Computed values

| Compound | Symmetry | System | Functional | Remark | Result |
|---|---|---|---|---|---|
| GaInO3 | R-3 | (0001) surface, 9.4 Å film | PBE0@PBE | - | E_vac − E_VBM 8.06 eV |
| PdSi (palladium silicide) | P4/nmm | (110)-oriented surface, 9.6 Å thin film | DFT-PBE | doubtful | N(E) within ~0.2 eV of EF 0.235 states/eV per atom |
| In2SeS | P3m1 | 2D sheet, thickness of 2 layers | PBE+D3(BJ) | doubtful | E_vac − E_VBM 5.69 eV |
| Hf2ZrSTe4Se | Cm | - | rev-vdW-DF2 | - | mean atomic volume 28.3 Å³ per atom |